## tetragonal Sr₂NbTiO₆ (P4/mmm), +2.25% shear deformation between [110] and [001]
DFT-LDA results
mean nearest-neighbour distance: 2.102 Å
minimum distance from O to its nearest neighbors: 1.946 Å
distance from O to its farthest first-shell neighbor: 1.979 Å

## tetragonal copper monoxide (P4₂/mmc), +2.4% [001] uniaxial strain, lateral dimensions fixed
DFT (PBE) results
mean nearest-neighbour distance: 1.981 Å
minimum distance from O to its nearest neighbors: 1.981 Å
distance from O to its farthest first-shell neighbor: 1.981 Å

## tetragonal Ba₂NbTiO₆ (P4/mmm), +2.25% shear deformation between [100] and [001]
DFT (PBEsol) results
mean nearest-neighbour distance: 2.173 Å
minimum distance from Ti to its nearest neighbors: 2.007 Å
distance from Ti to its farthest first-shell neighbor: 2.017 Å

## rhombohedral ordered Mg₀.₄Cd₀.₆S₀.₈Se₀.₂ (R3m), in the unit cell of Mg₂Zn₃S₄Se
DFT (PBE) results
mean nearest-neighbour distance: 2.394 Å
average distance from the Cd site to its 4 nearest neighbors: 2.453 Å

## Cu2NiSn (Pm), +1.5% shear strain between [001] and [010]
DFT-LDA results
mean nearest-neighbour distance: 2.545 Å
minimum distance from Ni to its nearest neighbors: 2.522 Å
distance from Ni to its farthest first-shell neighbor: 2.802 Å

## CaCu5-type LaCu₅ (P6/mmm)
DFT (PBEsol) results
mean nearest-neighbour distance: 2.581 Å
unit cell dimension a: 5.099 Å
lattice parameter c: 4.063 Å
mean first-shell distance at the Cu site: 2.522 Å
measured: a = 5.17, c = 4.12 Å (Zn5Ca type)

## hexagonal ordered AlSe₀.₅S₀.₅ (P6̄m2), -2.25% equibiaxial strain in (0001), other strain components zero
PBE+D3(BJ) results
mean nearest-neighbour distance: 2.358 Å
minimum distance from Al to its nearest neighbors: 2.312 Å
distance from Al to its farthest first-shell neighbor: 2.568 Å

## Hf2Ta3C5 (R-3m), +2% biaxial strain in the (0001) plane, other dimensions held
DFT (PBEsol) results
mean nearest-neighbour distance: 2.269 Å
minimum distance from Ta to its nearest neighbors: 2.255 Å
distance from Ta to its farthest first-shell neighbor: 2.262 Å

## rhombohedral ordered GaTe₀.₅Se₀.₅ (R3m)
PBE+D3(BJ) results
mean nearest-neighbour distance: 2.518 Å
unit cell dimension a: 3.940 Å
average distance from the Ga site to its 4 nearest neighbors: 2.552 Å

## MnFeI₄, freestanding sheet
DFT (PBEsol) results
remark: not the ground state
mean nearest-neighbour distance: 2.800 Å
thickness d from the bottommost to the topmost atom: 3.260 Å
unit cell dimension a: 3.985 Å
b-axis lattice constant: 6.935 Å
average distance from the I site to its 3 nearest neighbors: 2.816 Å

## orthorhombic Fe₄Co₃Pt (Cmmm), +2% [010] uniaxial strain, lateral dimensions fixed
DFT (PBE) results
mean nearest-neighbour distance: 2.493 Å
minimum distance from Co to its nearest neighbors: 2.466 Å
distance from Co to its farthest first-shell neighbor: 2.511 Å

## orthorhombic PdPtSn₂ (Pmn2₁), +4.5% shear deformation between [010] and [100]
DFT (PBEsol) results
mean nearest-neighbour distance: 2.656 Å
minimum distance from Pd to its nearest neighbors: 2.652 Å
distance from Pd to its farthest first-shell neighbor: 3.160 Å

## WPCl (P-6m2), on the lattice of WPBr
PBE+D3(BJ) results
mean nearest-neighbour distance: 2.498 Å
average distance from the Cl site to its 3 nearest neighbors: 2.534 Å

## MgP₂SnS₆, freestanding sheet
DFT (PBE) results
mean nearest-neighbour distance: 2.202 Å
thickness d from the bottommost to the topmost atom: 3.385 Å
unit cell dimension a: 6.405 Å
average distance from the Sn site to its 6 nearest neighbors: 2.950 Å

## orthorhombic ordered SnS₀.₂Se₀.₄Te₀.₄ (Imm2), +3% equibiaxial strain in (100), other strain components zero
DFT (PBEsol) results
mean nearest-neighbour distance: 2.922 Å
minimum distance from S to its nearest neighbors: 2.795 Å
distance from S to its farthest first-shell neighbor: 3.155 Å

## BiAs (R3m), on the lattice of BiSb
DFT (PBEsol) results
mean nearest-neighbour distance: 2.902 Å
average distance from the As site to its 6 nearest neighbors: 3.209 Å

## Pb4SnS4Se (R3m), -2.4% biaxial strain in the (11-20) plane, other dimensions held
DFT (PBE) results
mean nearest-neighbour distance: 2.921 Å
minimum distance from Se to its nearest neighbors: 3.014 Å
distance from Se to its farthest first-shell neighbor: 3.046 Å

## tetragonal BaNi₂GeSn (I4mm), +3% [110] uniaxial strain, lateral dimensions fixed
DFT (PBE) results
mean nearest-neighbour distance: 2.642 Å
minimum distance from Ba to its nearest neighbors: 3.496 Å
distance from Ba to its farthest first-shell neighbor: 4.467 Å

## W4Mo3N7 (P-6m2), +2.4% biaxial strain in the (11-20) plane, other dimensions held
DFT (r2SCAN) results
mean nearest-neighbour distance: 2.192 Å
minimum distance from Mo to its nearest neighbors: 2.263 Å
distance from Mo to its farthest first-shell neighbor: 2.343 Å

## trigonal In₃Ga₂AlN₆ (P3m1), +3% [112̄0] uniaxial strain, lateral dimensions fixed
DFT (PBEsol) results
mean nearest-neighbour distance: 2.017 Å
minimum distance from Ga to its nearest neighbors: 1.940 Å
distance from Ga to its farthest first-shell neighbor: 2.054 Å

## delta-MoN (P63mc), +3% uniaxial strain along [0001], other dimensions held
DFT (PBEsol) results
mean nearest-neighbour distance: 2.149 Å
minimum distance from Mo to its nearest neighbors: 2.127 Å
distance from Mo to its farthest first-shell neighbor: 2.253 Å

## tetragonal ordered ZrGe₀.₅Si₀.₅O₄ (I4̄), +2% equibiaxial strain in (100), other strain components zero
DFT (PBE) results
mean nearest-neighbour distance: 1.814 Å
minimum distance from Zr to its nearest neighbors: 2.130 Å
distance from Zr to its farthest first-shell neighbor: 2.422 Å

## GeSSe, freestanding sheet
DFT (PBE) results
mean nearest-neighbour distance: 2.494 Å
thickness d from the bottommost to the topmost atom: 2.914 Å
unit cell dimension a: 3.538 Å
average distance from the Ge site to its 6 nearest neighbors: 2.510 Å

## KNa2BN2 (I4/mmm), on the lattice of KAg2BN2
DFT (r2SCAN) results
mean nearest-neighbour distance: 1.976 Å
average distance from the Na site to its 4 nearest neighbors: 2.437 Å

## orthorhombic TiSiC₂ (Pmm2), in the unit cell of PbSiC₂
rev-vdW-DF2 results
mean nearest-neighbour distance: 1.819 Å
average distance from the Ti site to its 4 nearest neighbors: 2.408 Å

## rhombohedral ordered Bi₂S₁.₅Te₁.₅ (R3m), +4.5% equibiaxial strain in (001), other strain components zero
PBE+D3(BJ) results
mean nearest-neighbour distance: 3.008 Å
minimum distance from Te to its nearest neighbors: 3.068 Å
distance from Te to its farthest first-shell neighbor: 3.078 Å

## rhombohedral GaVC₂ (R3m), in the unit cell of AlVC₂
DFT (PBEsol) results
mean nearest-neighbour distance: 1.889 Å
average distance from the Ga site to its 4 nearest neighbors: 2.022 Å

## hexagonal LuPtSn (P6̄2m), in the unit cell of LaPtSn
DFT (PBE) results
mean nearest-neighbour distance: 2.965 Å
average distance from the Lu site to its 11 nearest neighbors: 3.293 Å

## half-Heusler NiMnSb (F-43m), +2.4% uniaxial strain along [001], other dimensions held
DFT (PBEsol) results
mean nearest-neighbour distance: 2.539 Å
minimum distance from Mn to its nearest neighbors: 2.539 Å
distance from Mn to its farthest first-shell neighbor: 2.539 Å

## Hf₂TiSnS₈, freestanding sheet, in-plane strain: +3.2%, biaxial
DFT (PBEsol) results
mean nearest-neighbour distance: 2.495 Å
thickness d from the bottommost to the topmost atom: 3.077 Å
minimum distance from Ti to its nearest neighbors: 2.425 Å
distance from Ti to its farthest first-shell neighbor: 2.473 Å

## Ti2TaHfSi4 (Pmmm), +2% biaxial strain in the (001) plane, other dimensions held
DFT (PBEsol) results
mean nearest-neighbour distance: 2.636 Å
minimum distance from Hf to its nearest neighbors: 2.678 Å
distance from Hf to its farthest first-shell neighbor: 2.965 Å

## rhombohedral TlGaPAs (R3m), in the unit cell of InGaPAs
DFT (PBEsol) results
mean nearest-neighbour distance: 2.415 Å
average distance from the Tl site to its 4 nearest neighbors: 2.565 Å